First-principles data

the reaction CH4* → CH3* + H* on Ru(0001) precovered with 5.9 I per nm² (1.02 nm² cell) was studied in r2SCAN+rVV10//rev-vdW-DF2 (remark: the same calculation in rev-vdW-DF2 missed its lab check on clean surfaces' barriers), where its E_a from the adsorbed reactant equals 0.70 eV, its reverse activation barrier from the separately adsorbed products equals 0.52 eV, its apparent activation barrier, referenced to the gas-phase reactant equals 0.43 eV and its ΔE_TS relative to the clean surface (gas-phase reference for both) equals -0.01 eV.

the reaction CH2C(O)O* → CH2* + CO2* on Mo(111) was studied in rev-vdW-DF2 (remark: this method missed its lab check), where its E_a from the adsorbed reactant equals 1.22 eV.